First-principles data

Task: estimate the DFT-HSE06 result for the complex formed by magnesium replacing zirconium and a hydrogen interstitial in monoclinic ZrO2 in P2_1/c (charge 0, spin 1/2, about C1 symmetry, nucleus: O with 2 Zr at 2.08 to 2.12 Å and 1 O at 2.35 Å, with the most spin) (remark: this charge is never the stable one).
Answer: principal ¹⁷O hyperfine value (smallest in size) 65.2 MHz, principal ¹⁷O hyperfine value (middle in size) 67.0 MHz, principal ¹⁷O hyperfine value (largest in size) -265 MHz and core-polarization part of the isotropic ¹⁷O hyperfine coupling 95.1 MHz

Q: What does DFT-HSE06 give for the complex formed by sodium replacing strontium and scandium replacing titanium in antiferrodistortive SrTiO3 (charge -1, spin 1/2, about C1 symmetry, nucleus: O with 2 Ti at 1.90 to 2.08 Å and 2 Sr at 2.64 to 2.67 Å, 2.6 Å from the atom with the most spin) (remark: this charge is never the stable one; some of the distortion may be the host's own)?
A: The principal ¹⁷O hyperfine value (smallest in size) is 1.82 MHz, the principal ¹⁷O hyperfine value (middle in size) is 2.20 MHz, the principal ¹⁷O hyperfine value (largest in size) is -53.4 MHz and the core-polarization part of the isotropic ¹⁷O hyperfine coupling is 16.1 MHz.

Task: estimate the DFT-HSE06 result for the complex formed by nitrogen replacing oxygen and an yttrium vacancy in cubic Y2O3 in Ia-3 (charge -3, spin 1/2, on the Y site with 6 O at a mean 2.28 Å, about C1 symmetry, nucleus: O with 4 Y at 2.23 to 2.43 Å, 2.87 Å from the atom with the most spin).
Answer: principal ¹⁷O hyperfine value (smallest in size) -1.34 MHz, principal ¹⁷O hyperfine value (middle in size) -1.41 MHz, principal ¹⁷O hyperfine value (largest in size) -9.69 MHz and core-polarization part of the isotropic ¹⁷O hyperfine coupling 2.10 MHz

Task: estimate the DFT-HSE06 result for the complex formed by germanium replacing silicon and zirconium replacing silicon in α-quartz SiO2 (charge -1, spin 1/2, about C1 symmetry, nucleus: O with 1 Si at 1.59 Å and 1 Ge at 1.81 Å, 1.81 Å from the atom with the most spin) (remark: a lower, rearranged state exists).
Answer: principal ¹⁷O hyperfine value (smallest in size) -43.6 MHz, principal ¹⁷O hyperfine value (middle in size) -43.8 MHz, principal ¹⁷O hyperfine value (largest in size) -65.0 MHz and core-polarization part of the isotropic ¹⁷O hyperfine coupling 4.68 MHz

Task: estimate the DFT-HSE06 result for Tc on Ga's site in beta-Ga2O3 in C2/m (charge +2, spin 1, on the Ga site with 6 O at a mean 2.00 Å, about C1 symmetry, nucleus: O with 2 Ga at 1.87 to 2.02 Å and 1 Tc at 1.95 Å, 1.95 Å from the atom with the most spin).
Answer: principal ¹⁷O hyperfine value (smallest in size) -3.87 MHz, principal ¹⁷O hyperfine value (middle in size) 6.19 MHz, principal ¹⁷O hyperfine value (largest in size) -19.5 MHz and core-polarization part of the isotropic ¹⁷O hyperfine coupling 8.06 MHz

Task: estimate the DFT-HSE06 result for silver replacing aluminum in alpha-Al2O3 (charge 0, spin 1, about C3 symmetry, nucleus: O with 4 Al at 1.85 to 1.97 Å, 4.73 Å from the atom with the most spin, mean of 3 alike).
Answer: principal ¹⁷O hyperfine value (smallest in size) -0.51 MHz, principal ¹⁷O hyperfine value (middle in size) -0.53 MHz, principal ¹⁷O hyperfine value (largest in size) -3.62 MHz and core-polarization part of the isotropic ¹⁷O hyperfine coupling 0.77 MHz

Task: estimate the DFT-HSE06 result for the complex formed by nitrogen replacing oxygen and a lanthanum vacancy in A-type La2O3 (charge -3, spin 1/2, on the O site with 6 La at a mean 2.73 Å, about C1 symmetry, nucleus: O with 4 La at 2.35 to 2.46 Å, 4.32 Å from the atom with the most spin).
Answer: principal ¹⁷O hyperfine value (smallest in size) -0.03 MHz, principal ¹⁷O hyperfine value (middle in size) -0.32 MHz, principal ¹⁷O hyperfine value (largest in size) -1.67 MHz and core-polarization part of the isotropic ¹⁷O hyperfine coupling 0.36 MHz

Q: What does DFT-HSE06 give for nickel replacing titanium in rutile (TiO2) (charge +1, spin 1/2, about C1 symmetry, nucleus: O with 1 Ni at 1.85 Å and 2 Ti at 1.93 to 2.00 Å, 3.71 Å from the atom with the most spin) (remark: this charge is never the stable one; the ground state is unsure)?
A: The principal ¹⁷O hyperfine value (smallest in size) is 0.74 MHz, the principal ¹⁷O hyperfine value (middle in size) is 3.19 MHz, the principal ¹⁷O hyperfine value (largest in size) is 11.2 MHz and the core-polarization part of the isotropic ¹⁷O hyperfine coupling is -1.72 MHz.

Q: What does DFT-HSE06 give for Au on Hf's site in HfZrO4 in Pc (polar orthorhombic phase, Hf and Zr in alternate (001) planes, charge 0, spin 1/2, about C1 symmetry, nucleus: O with 1 Au at 2.05 Å, 1 Hf at 2.19 Å and 2 Zr at 2.20 to 2.32 Å, 2.56 Å from the atom with the most spin)?
A: The principal ¹⁷O hyperfine value (smallest in size) is -5.17 MHz, the principal ¹⁷O hyperfine value (middle in size) is -5.40 MHz, the principal ¹⁷O hyperfine value (largest in size) is -23.9 MHz and the core-polarization part of the isotropic ¹⁷O hyperfine coupling is 4.71 MHz.

Q: What does DFT-HSE06 give for the complex formed by antimony replacing germanium and a germanium vacancy in rutile GeO2 (charge -2, spin 1/2, about C1 symmetry, nucleus: O with 3 Ge at 1.88 to 1.93 Å, 2.47 Å from the atom with the most spin)?
A: The principal ¹⁷O hyperfine value (smallest in size) is -2.79 MHz, the principal ¹⁷O hyperfine value (middle in size) is -3.51 MHz, the principal ¹⁷O hyperfine value (largest in size) is -43.8 MHz and the core-polarization part of the isotropic ¹⁷O hyperfine coupling is 10.9 MHz.

Task: estimate the DFT-HSE06 result for the complex formed by carbon replacing oxygen and tantalum replacing hafnium in monoclinic HfO2 in P2_1/c (charge 0, spin 1/2, on the O site with 4 Hf at a mean 2.20 Å, about C1 symmetry, nucleus: O with 3 Hf at 2.04 to 2.15 Å, 2.9 Å from the atom with the most spin) (remark: this charge is never the stable one).
Answer: principal ¹⁷O hyperfine value (smallest in size) -4.41 MHz, principal ¹⁷O hyperfine value (middle in size) -4.54 MHz, principal ¹⁷O hyperfine value (largest in size) -17.0 MHz and core-polarization part of the isotropic ¹⁷O hyperfine coupling 3.24 MHz

Task: estimate the DFT-HSE06 result for the complex formed by nitrogen replacing oxygen and sodium replacing magnesium in MgO (charge +3, spin 1/2, about C1 symmetry, nucleus: O with 6 Mg at 1.89 to 2.22 Å, 2.98 Å from the atom with the most spin).
Answer: principal ¹⁷O hyperfine value (smallest in size) 0.55 MHz, principal ¹⁷O hyperfine value (middle in size) 0.63 MHz, principal ¹⁷O hyperfine value (largest in size) -3.46 MHz and core-polarization part of the isotropic ¹⁷O hyperfine coupling 0.88 MHz